Compound; Symmetry; Case; Functional; Remark; Result
α-GeTe; No. 160; rhodium incorporated on the germanium sublattice; r²SCAN+rVV10; this charge state isn't settled; "Bader charge on Rh for defect charge state q = 0 -0.01 e; Bader charge on Rh for defect charge state q = -3 -0.47 e"
ZrO₂; No. 29; rhodium incorporated on the zirconium sublattice; DFT (r2SCAN); -; "Bader charge on Rh for defect charge state q = +3 1.95 e; Bader charge on Rh for defect charge state q = +2 1.97 e; Bader charge on Rh for defect charge state q = +1 1.83 e; Bader charge on Rh for defect charge state q = 0 1.66 e; Bader charge on Rh for defect charge state q = -1 1.39 e; Bader charge on Rh for defect charge state q = -2 1.07 e"
zinc-blende Ge₀.₅Si₀.₅; No. 216; rhodium incorporated on the germanium sublattice; DFT (r2SCAN); -; "Bader charge on Rh for defect charge state q = +1 -1.24 e; Bader charge on Rh for defect charge state q = 0 -1.35 e; Bader charge on Rh for defect charge state q = -1 -1.47 e"
beta-Si₃N₄; -; rhodium incorporated on the silicon sublattice; DFT (r2SCAN); -; "Bader charge on Rh for defect charge state q = +1 1.31 e; Bader charge on Rh for defect charge state q = 0 1.19 e; Bader charge on Rh for defect charge state q = -1 1.04 e; Bader charge on Rh for defect charge state q = -2 0.85 e; Bader charge on Rh for defect charge state q = -4 -0.14 e; Bader charge on Rh for defect charge state q = -5 -0.42 e"